First-principles data

r2SCAN+rVV10 gives SiSe2 (P21/c) an energy of exfoliation of 14.2 meV/Å^2, an energy cost per atom of exfoliating a layer of 60 meV atom⁻¹, a monolayer ionization potential of 6.15 eV and a monolayer EA of 3.19 eV.